Calculated properties

| crystal | symmetry | theory | result |
|---|---|---|---|
| Bi2In6Ca | C2/m | r2SCAN+rVV10 | Ca 3d contribution to N(EF) in states per eV per Ca atom 0.29; In 5s contribution to N(EF) in states per eV per In atom 0.095; In 5p contribution to N(EF) in states per eV per In atom 0.26; Bi 6s contribution to N(EF) in states per eV per Bi atom 0.035; Bi 6p contribution to N(EF) in states per eV per Bi atom 0.38 |
| SnN2F4 | P-1 | r2SCAN+rVV10 | volume 15.6 Å³ per atom |
| YAu4Al8Si | I4/mmm | DFT (r2SCAN) | ħω_p (intraband, unscreened) 4.43 eV; minimum unscreened ħω_p over polarizations 3.59 eV; lowest plasmon energy ħω_pl 15.72 eV; solar-weighted absorptance of an optically thick sample 41 %; VLT (10 nm film) 32 %; spectral width of the hyperbolic regime 0.00 eV |
| Mn2O4B | P2_1/c | r2SCAN+U | pressure derivative of the band gap -10.8 meV/GPa; computed change in band gap per unit volumetric strain 1.46 eV; computed hydrostatic deformation potential of the lowest direct gap (dE/d ln V) 1.45 eV; d(log moment)/d(log volume) 0.13; incompressibility K 134 GPa |
| V32N3 | P2/m | DFT (r2SCAN) | elastic tensor component C44 39.0 GPa; elastic tensor component C55 75.3 GPa; elastic tensor component C66 41.6 GPa; elastic tensor component C15 -1.4 GPa; elastic tensor component C25 -0.7 GPa; elastic tensor component C35 -0.6 GPa |
| Er2O2CN2 | P-3m1 | DFT (r2SCAN) | number of electrons in occupied 5d states per Er atom 1.2; centre of gravity of the occupied Er 5d states with respect to the top of the valence band -3.01 eV; number of electrons in occupied 2p states per C atom 1.9; centre of gravity of the occupied C 2p states with respect to the top of the valence band -4.59 eV; number of electrons in occupied 2p states per O atom 4.9; centre of gravity of the occupied O 2p states with respect to the top of the valence band -2.20 eV |
| Sn2CaCs2S4 | C2/m | r2SCAN+rVV10 | conduction-band density-of-states effective mass 0.61 mₑ; conduction band effective density of states Nc at 300 K 1.2e+19 cm⁻³; ΔE to next CB 0.33 eV; effective mass of holes 0.96 mₑ; m*_DOS,h 1.4 mₑ; valence-band effective DOS at 300 K 4.4e+19 cm⁻³ |
| ZnAuCu | I4mm | DFT (r2SCAN) | mean Bader effective charge QB of Cu 0.13 e; mean Bader effective charge QB of Au -0.59 e; mean Bader effective charge QB of Zn 0.46 e |